With LC-ωPBE-D3(BJ)/SMD//B3LYP-D4 with no outer waters, we obtain for the aqueous conversion of [TeF3(OH)] (seesaw, singlet) to [TeF3(OH)(H2O)] (square pyramidal, singlet) (equation balanced using liquid H2O) (remark: not checked against measurements) a ΔG°(25 °C) of 6.9 kJ mol⁻¹.

Calculations on a short-circuited W(110)/ZrO2(001)/W(110) capacitor with a polar Pca2_1 film (8 cation planes thick, bcc W strained to fit the film, abrupt single-domain model, polarization counted from cubic fluorite, with 1/2 N added for each outermost cation at its top interface, polarized toward the top interface) with TASK on r²SCAN+rVV10 geometries (remark: not checked against measurements) yield a ΔΦBn (top interface, vs. stoichiometric interface) of -0.50 eV.

Calculations on the reaction Si-H* + Mn(EtCp)2 → Si-Mn(EtCp)* + EtCpH (ligand exchange on a hydrogen-ended surface) on H-saturated Si(100)-(2×1) dimer surface, one H per dimer atom (1.18 nm² supercell) with r²SCAN+rVV10 (remark: not checked against measurements; a higher saddle may lie on the way; a spin crossing wasn't calculated; its electronic state is in doubt; the gas's spin state is unsure; the path was followed in a higher electronic state; the saddle covers only a later part of the step) yield a TS energy vs. separated reactants of 0.23 eV.

Calculations on Ir on Al's site in InAl3As4 (P-43m) (an ordered alloy, in the growth that favours it most, with chemical potentials relative to the elements of -1.11 eV for Ir and -0.96 eV for Al) with r²SCAN with HSE06 band edges (remark: the defect may not keep this charge in a larger cell; not checked against measurements) yield a formation energy (charge +3, Fermi level at VBM) of 2.89 eV.

With r²SCAN+rVV10//rev-vdW-DF2, we obtain for the HI* to H* + I* step over Si-terminated NbSi2(10-12) pre-covered by F at 7.8 per nm² (supercell area of 1.53 nm²) (remark: the same calculation in rev-vdW-DF2 missed its lab check on clean surfaces' barriers; the layer has a lower arrangement that the search missed; the barrier may be too high, as the path starts above the reactants' lowest state; the surface itself rearranges; counts from the reactant's rearranged layer; the top may be too high, as its layer is in a higher form than the reactant's) a ΔEa,app (covered − clean), with gas-phase reference states of 0.74 eV.

Calculations on C on Pb's site in rock-salt PbSe (Fm-3m) (with the pure elements as reservoirs) with r²SCAN+rVV10 with HSE06 band edges (remark: not checked against measurements) yield a formation energy (EF = Eg/2) of 5.49 eV and a most stable charge state with the Fermi level at midgap of 2 e.

Calculations on an In atom (neighbours O at 2.07, 2.11, 2.18 and 2.21 Å; H at 1.98 Å; nearest metal In at 3.26 Å; 1.98 Å from the defect) at an O vacancy holding one H (charge -1; as H on metal; the missing O was bonded to 4 In; nearest metals In at 1.8 Å, In at 2.1 Å, In at 2.5 Å, In at 2.5 Å and Ga at 3.4 Å) in a-In–Ga–Zn–O with cation ratio In:Ga:Zn = 4:1:1 with HSE06 ΔSCF on r²SCAN geometries (remark: not checked against measurements; a learned potential made the glass; it may ionize in a larger cell; metals trap two of the electrons, and in HSE06 such forms are almost never as stable as charge +1; without the cell's charged background, about 0.2 eV higher per unit of positive charge) yield a ΔBE(In 3d) relative to the In mean in the defect-free film of 0.26 eV.

Calculations on Al(CH2CHCH2)(CH3)2 surface species on a NiAl(100) slab with aluminum termination with detailed balance with unit sticking on r²SCAN+rVV10//rev-vdW-DF2 (remark: the same calculation in rev-vdW-DF2 missed its lab check on binding energies) yield a base-10 logarithm of the desorption rate constant in s⁻¹ at 200 °C of -10.3, a base-10 logarithm of the desorption rate constant in s⁻¹ at 300 °C of -5.1 and a base-10 logarithm of the desorption rate constant in s⁻¹ at 400 °C of -1.5.

With r²SCAN+rVV10, we obtain for a cluster of 2 rhodium atoms on hydroxylated monoclinic HfO2(-111) with terminal and bridging OH densities of 2.3 and 2.3 per nm² (lowest-energy flat-lying configuration) a r_min(Rh-Rh) within the cluster of 2.71 Å, a shortest distance to a surface O atom of 2.08 Å, a total Bader charge of the cluster of 0.17 e, a Hirshfeld net spin population N↑ − N↓ of the cluster of 1.8 Bohr magnetons and a cluster adhesion energy referenced to the unrelaxed gas-phase cluster in its supported shape (positive means bound) of 4.30 eV.

Calculations on InAlP2 (space group P-4m2) in which C replaces 3.12% of the In atoms (3.4×10²⁰ cm⁻³) (chemically ordered alloy, neutral supercell dopants, host r2SCAN lattice constants, m site symmetry, SOC neglected) with r²SCAN (remark: not checked against measurements; another form is close in energy, and other methods may prefer it) yield a calculated mean energy of the second-lowest minority-spin impurity band in the gap above the valence band edge of 1.87 eV, a calculated lower edge of the second-lowest minority-spin impurity band in the band gap relative to the VBM of 1.60 eV, a calculated top edge of the second-lowest spin-minority impurity band in the band gap relative to the valence band maximum of 2.06 eV, a filling of the second-lowest spin-minority impurity band within the gap of 0.0 %, a carbon fraction of the 2nd-lowest minority-spin impurity band in the gap of 12 % and a percentage of the second-lowest-energy minority-spin dopant-induced gap band residing on atoms next to carbon of 21 %.

With r²SCAN, we obtain for Zn hopping between interstitial positions in W2C (tungsten hemicarbide) (P-31m) a Bader atomic charge of zinc in the transition-state configuration of -0.18 e, a magnetic moment of Zn at the transition state of 0 Bohr magnetons, a saddle-point relaxation volume of 14.6 Å3, a shortest Zn-W interatomic distance at the saddle point of 2.25 Å and a shortest Zn-C interatomic distance at the saddle point of 2.66 Å.

Calculations on an O atom (bonded to 1 In and 2 Ga; 2.67 Å from the defect) at an O vacancy holding one H (charge -1; as H on metal; the missing O was bonded to 3 Ga; nearest metals Ga at 1.6 Å, Ga at 2.1 Å, Ga at 2.9 Å, In at 3.1 Å and In at 3.4 Å) in amorphous indium gallium oxide with an atomic In:Ga ratio of 1:2 with HSE06 on r²SCAN geometries (remark: such values missed their lab check; a learned potential made the glass; metals trap two of the electrons, and in HSE06 such forms are almost never as stable as charge +1; includes a lasting rearrangement of the glass) yield a nuclear quadrupole coupling constant C_Q of ¹⁷O of 5.27 MHz.